{"compound": "GeSiC2", "space_group": "R3m", "method": "r²SCAN", "hole mass (harmonic mean over directions) [m_e]": 0.407}
{"compound": "rhombohedral AlIn2GaO6", "space_group": "R3, no. 146", "method": "PBEsol", "remark": "doubtful", "hole mass (harmonic mean over directions) [m_e]": 1.849}